Calculated properties

orthorhombic CaPbSn₂Te₄ (Imma), Imma order with 62% unlike pairs | r²SCAN | hole eff. mass (directional harmonic avg.): 0.046 m_e | relative energy E_rel (reference: P2/m ordering): 1.383 meV/atom
monoclinic Ca₅P₈ (C2/m), +2% biaxial strain in the (001) plane | r²SCAN | hole eff. mass (directional harmonic avg.): 0.746 m_e | total energy per atom referenced to zero strain: 6.640 meV/atom | average in-plane stress (σxx + σyy)/2 (tensile > 0): 2.357 GPa
rhombohedral Al₄C₃ (R3̄m), +3.6% shear strain between [1-100] and [11-20] | mBJ | hole eff. mass (directional harmonic avg.): 0.745 m_e
orthorhombic WMo₃S₆Se₂ (Imm2), at 2 GPa | rev-vdW-DF2 | hole eff. mass (directional harmonic avg.): 0.732 m_e
octafluoronaphthalene (C₁₀F₈) | rVV10 (remark: doubtful) | hole eff. mass (directional harmonic avg.): 6.296 m_e
CaCdPH (P63mc), +2% biaxial strain in the (0001) plane, other dimensions held | TASK | hole eff. mass (directional harmonic avg.): 0.858 m_e
monoclinic Y₂InGaAl₃P₇ (Cm) | r²SCAN | hole eff. mass (directional harmonic avg.): 0.976 m_e
YBrClI (P-1) | HSE06+D3(BJ) (remark: doubtful) | hole eff. mass (directional harmonic avg.): 0.764 m_e
tetragonal Pb₂GeO₄ (I4/mmm) | mBJ | hole eff. mass (directional harmonic avg.): 0.894 m_e | median ħω of optical transitions: 7.000 eV
rhombohedral PAt₃ (R3̄) | r2SCAN+D3(BJ) | hole eff. mass (directional harmonic avg.): 1.571 m_e
Ge2BiSe3 (C2/m) | r2SCAN+rVV10 | hole eff. mass (directional harmonic avg.): 0.937 m_e
Sr2HfZrF12 (C222) | MGGAC | hole eff. mass (directional harmonic avg.): 3.113 m_e
orthorhombic Cd₃Be₂Se₄Te (Imm2) | GGA-PBEsol | hole eff. mass (directional harmonic avg.): 0.521 m_e
tetragonal NaBaAgHfS₄ (P4̄2c) | r²SCAN | hole eff. mass (directional harmonic avg.): 0.867 m_e | relative energy E_rel (reference: I4̄ ordering): 5.453 meV/atom
cubic LiScRhSb (F4̄3m) | DFT-LDA | hole eff. mass (directional harmonic avg.): 0.371 m_e
cubic AgBC₄N₄ (P4̄3m), -0.8% uniaxial strain along [001] | GGA-PBEsol (remark: doubtful) | hole eff. mass (directional harmonic avg.): 3.909 m_e
tetragonal Ba₂Ca₂Sb₂Se (I4/mmm) | GLLB-SC | hole eff. mass (directional harmonic avg.): 0.534 m_e
trigonal InAl₃As₂P₂ (P3m1), -1.5% uniaxial strain along [11-20], other dimensions held | OFR2 | hole eff. mass (directional harmonic avg.): 0.349 m_e | total energy per atom referenced to zero strain: 2.330 meV/atom | axial stress under uniaxial loading (tensile positive): -2.064 GPa
tetragonal CaRuO₄ (I4₁/amd), -2% biaxial strain in the (001) plane | GGA-PBEsol | hole eff. mass (directional harmonic avg.): 2.759 m_e | largest atomic spin magnetic moment: 0.973 μ_B | total energy per atom referenced to zero strain: 5.830 meV/atom | average in-plane stress (σxx + σyy)/2 (tensile > 0): -3.023 GPa
rhombohedral Sn₂LaTaO₆ (R3̄) | mBJ | hole eff. mass (directional harmonic avg.): 0.814 m_e
orthorhombic Rb₂K₂Mg₂SnSi (Amm2) | r²SCAN | hole eff. mass (directional harmonic avg.): 1.185 m_e
Sr4SeTe3 (Cmmm), -2.4% uniaxial strain along [100] | GLLB-SC | hole eff. mass (directional harmonic avg.): 0.465 m_e
pyrochlore La₂Zr₂O₇, +1.2% biaxial strain in the (111) plane | HSE (remark: doubtful) | hole eff. mass (directional harmonic avg.): 0.798 m_e
orthorhombic CaMnO₃ (Cmcm) | GGA-PBEsol (remark: doubtful) | hole eff. mass (directional harmonic avg.): 3.259 m_e
rhombohedral C₃H₁₂AlN (R3m), at 1 GPa | rVV10 (remark: doubtful: two programs disagree under rVV10) | hole eff. mass (directional harmonic avg.): 2.939 m_e
K2NiF4-type Ca₂SiO₄, at 16 GPa | r²SCAN | hole eff. mass (directional harmonic avg.): 1.039 m_e
tetragonal Pb₅S₂SeTe₂ (I4mm) | r²SCAN | hole eff. mass (directional harmonic avg.): 0.246 m_e
monoclinic Mg₂Cd₃SeTe₄ (Cm) | r²SCAN | hole eff. mass (directional harmonic avg.): 0.341 m_e
triclinic C₁₃H₁₂N₂O₂ (P1̄) | HSE06+D3 (remark: doubtful) | hole eff. mass (directional harmonic avg.): 4.493 m_e
rhombohedral SrPtI₆ (R3̄m) | r2SCAN+D3(BJ) | hole eff. mass (directional harmonic avg.): 1.465 m_e
ZnAlGaSe2Te2 (C2) | TASK (remark: doubtful) | hole eff. mass (directional harmonic avg.): 0.319 m_e
tetragonal K₅AgO₂Se (P4/mmm), +1% uniaxial strain along [001] | GGA-PBEsol (remark: doubtful) | hole eff. mass (directional harmonic avg.): 2.091 m_e